{"compound": "C10H15N3O8", "space_group": "P1, No. 1", "method": "DD-RSH-CAM", "calculated direct band gap [eV]": 8.174}
{"compound": "Cd8Se5STe2", "space_group": "F222, No. 22", "method": "PET-MAD-S 1.6 (machine-learned potential)", "ΔHf [eV per atom]": -0.58}